Simulation summary

[r2SCAN+SOC] Y2CuZnAs2O2 (space group P-4m2), Ag-on-Zn substitution, 1 of 4 replaced (remark: doubtful: it includes the strain energy of another functional's geometry): energy of substitution = 1.13 eV
[HSE06] Ta6GaSb (space group Pm-3), Nb-on-Ta substitution, 1 of 24 replaced (remark: doubtful: it includes the strain energy of another functional's geometry): energy of substitution = -0.20 eV
[r2SCAN] Sc3Te4 (space group Pbam), I-on-Te substitution (4-fold site), 1 of 16 replaced: energy of substitution = 0.28 eV
[optB88-vdW] Ba4ZnIn2 (space group I4/mmm), Ga-on-In substitution, 1 of 8 replaced (remark: doubtful: it includes the strain energy of another functional's geometry): energy of substitution = 0.12 eV
[r2SCAN] BiGaTeO6 (space group P312), Zn-on-Ga substitution, 1 of 6 replaced: energy of substitution = 2.81 eV
[vdW-DF2] Mn3Ru3ZnP4 (space group P-6m2), B-on-P substitution (9-fold site), 1 of 12 replaced (remark: doubtful: it includes the strain energy of another functional's geometry): energy of substitution = 0.52 eV
[HSE06] CuPS3 (space group P4_2/mnm), Sn-on-P substitution, 1 of 8 replaced: energy of substitution = 0.79 eV
[rVV10] Sn2Sb2Se5 (space group P-3m1), As-on-Sb substitution, 1 of 8 replaced: energy of substitution = 0.48 eV